Calculated properties

[PW91] Rh-Co compound RhCo in No. 156, P3m1 ordered phase, 38% dissimilar pairs (remark: doubtful: it includes the strain energy of another functional's geometry): enthalpy of formation = 0.1 eV/atom
[PBE] vanadium cobalt nickel silicide VCo2NiSi2 in No. 26, +2.4% equibiaxial strain in (001), other strain components zero: total magnetic moment per atom = 0.4 Bohr magnetons per atom
[LDA] WReS2Se2 in No. 164: density of states N(E) averaged over approximately EF ± 0.4 eV = 0.414 states/eV per atom
[mBJ] GeSc2Se2Te2 in No. 119, under biaxial strain of -2% in the (001) plane: effective mass of electrons = 0.50 m_e